the free ion's multiplets gives orthorhombic Yb-Au compound YbAu (space group #62) an effective magnetic moment of the free f ion at 300 K of 0.00 Bohr magnetons.